DFT results

Within rev-vdW-DF2, Hf<sub>2</sub>ZnSnO<sub>6</sub> [R3] is found to have a harmonic average of the effective mass of holes over crystal directions of 1.162 m₀ and a median optical transition energy of 6.791 eV.
Within vdW-DF, Mg2CuAlTe4 [I-42m] is found to have a calculated direct gap E<sub>g</sub>,dir of 1.367 eV.
Within r2SCAN+D3(BJ), Ag<sub>2</sub>W<sub>2</sub>NbV<sub>3</sub> [Pmm2] (under 3 GPa) is found to have a calculated band gap of 0.00 eV.
Cr3W6Mo2 [C2/m] was studied in HSE06, where its calculated band gap equals 0.00 eV.
Within revTPSS, Sc5GeS4 [I4/m] is found to have an E<sub>f</sub> of -1.80 eV per atom.
Within PBEsol, Al<sub>3</sub>AgCoPdHf<sub>3</sub> [P-6] (constrained to the Hf<sub>3</sub>PdCoCuAl<sub>3</sub> lattice) is found to have a density of electronic states g(E) within roughly 0.2 eV on either side of the Fermi level of 0.395 states/eV per atom.
PS<sub>2</sub> [C2] (constrained to the AsS<sub>2</sub> lattice) was studied in HSE06+D3, where its calculated band gap equals 2.78 eV.
Mo<sub>2</sub>WSi<sub>2</sub>C<sub>5</sub> [R3m] was studied in PET-OMAD-S (machine-learned potential), where its bulk modulus B equals 225 GPa.
B2 AlRe was studied in r2SCAN, where its calculated band gap equals 0.00 eV.
Within PBEsol, GaInSTe [Ima2] (remark: without LO-TO splitting) is found to have a highest optical phonon frequency at Γ of 297 cm⁻¹.
Within r2SCAN, NiTiGe<sub>4</sub> [F222] is found to have an atomic volume of 15.7 Å³ per atom.
Ge<sub>2</sub>SnSSe<sub>5</sub> [Cm] was studied in rev-vdW-DF2 (remark: doubtful: the gap is so narrow that the bands may be crossed or inverted), where its calculated band gap equals 0.04 eV.
Within rev-vdW-DF2, C<sub>18</sub>H<sub>12</sub>Br<sub>4</sub> [P-1] (under 8 GPa) is found to have a calculated band gap of 1.03 eV.
Hf<sub>2</sub>LaKO<sub>6</sub> [Fm-3m] was studied in MACE-MPA-0 (machine-learned potential), where its ΔE relative to Amm2 equals 88.39 meV/atom.
Within WC, Pt<sub>4</sub>Rh<sub>3</sub>Mo [I4/mmm] is found to have a density of electronic states g(E) within roughly 0.2 eV on either side of the Fermi level of 1.275 states/eV per atom.
Pd<sub>2</sub>PuSi<sub>2</sub> [I4/mmm] (under biaxial strain of +0.8% in the (110) plane) was studied in LDA+SOC, where its density of electronic states g(E) within roughly 0.4 eV on either side of the Fermi level equals 1.381 states/eV per atom, its largest local magnetic moment (spin contribution) equals 4.439 μB and its highest atom-resolved orbital moment m<sub>L</sub> in absolute value equals 2.785 μB.